In2GaAlSb4 [Cm] by DFT-r2SCAN => theoretical E_g 0.36 eV
AlB5As6 [P-6m2] by PBE+D3(BJ) => hole effective mass (harmonic mean over directions) 0.488 m_e
Fe2CoPd [P4/mmm], +1.6% uniaxial strain along [100], other dimensions held by RPBE => density of states within about 0.2 eV of the Fermi energy 0.628 states/eV per atom, average electron speed at the Fermi level 3.656 10⁵ m/s, spin polarization near E_F -57.02 %, max. atomic spin moment m_s 3.027 μB, energy difference ΔE with respect to the unstrained lattice 2.046 meV per atom, uniaxial stress (tension positive) 3.243 GPa
MnOsPtGa [R3m, rhombohedral], +4.5% uniaxial deformation along [0001] by PET-OMat-S (machine-learned potential) => V/N 14.7 Å3/atom
HfNbC2 [P4/mmm], -0.8% biaxial strain in the (100) plane by DFT-PBE => cell parameter along the c axis 4.516 angstrom, volumetric mass density 10.47 g/cc, ⟨d_NN⟩ 2.258 angstrom, shortest C–neighbor distance in the first coordination shell 2.258 angstrom, longest C bond length in the first coordination shell 2.278 angstrom, strain along the (100) plane normal 0.446 %
Au2In3Sb [R3m, rhombohedral] by PET-OMAD-S (machine-learned potential) (remark: without LO-TO splitting) => highest-frequency Γ mode without LO–TO splitting 129 cm^-1
ordered In0.5Ga0.5As0.5Sb0.5 [P3m1, trigonal], (0001) in-plane biaxial strain of -0.5% by PET-MAD-S 1.6 (machine-learned potential) => energy difference ΔE with respect to the unstrained lattice 0.434 meV per atom, mean in-plane stress σ_∥ (positive = tensile) -0.491 GPa
PbSnO2 [R3m, rhombohedral], (0001) in-plane biaxial strain of -1.5% by PET-MAD-S 1.6 (machine-learned potential) => V/N 18.1 Å3/atom
CuPt-ordered In0.5Ga0.5Sb [R3m, rhombohedral] by DFT-PBEsol => D(E_F) 0.013 states/eV per atom
Ni3Sn3In [Cm, monoclinic] by vdW-DF2 => theoretical E_g 0.00 eV
HfTiO4 [I-4m2], at 3 GPa by PET-OMAD-S (machine-learned potential) => V/N 12.4 Å3/atom
Cu [Fm-3m] by EAM (force field) => Poisson's ratio (Voigt–Reuss–Hill average) 0.344, v_L (polycrystal) 4.753 km/s, transverse acoustic velocity v_T in polycrystalline form 2.317 km/s, θ_D from the mean sound velocity 340.3 K [experimental value: Poisson's ratio 0.34 (isotropic), longitudinal speed of sound 4.7 km/s (polycrystal, 293 K), transverse speed of sound 2.25 km/s (torsion wave in bar), Debye temperature 340 K (fcc)]
SiO2 [P6_222, hexagonal], (0001) in-plane biaxial strain of +1% by PET-OMat-S (machine-learned potential) => frequency of the lowest Γ-point optical mode (negative values denote imaginary frequencies) -37.48 cm^-1
CSi3O8 [Fmm2, orthorhombic] by SevenNet-l3i5 (machine-learned potential) => frequency of the lowest Γ-point optical mode (negative values denote imaginary frequencies) -165.4 cm^-1
SnGe2O6 [C2/c], +0.5% biaxial strain in the (001) plane by PET-MAD-S 1.6 (machine-learned potential) => V/N 13.3 Å3/atom
MnFeCo [I4mm, tetragonal], +1% uniaxial deformation along [100] by DFT-PBE => density of states within about 0.2 eV of the Fermi energy 1.152 states/eV per atom, average electron speed at the Fermi level 2.779 10⁵ m/s, spin polarization near E_F 37.03 %, max. atomic spin moment m_s 2.370 μB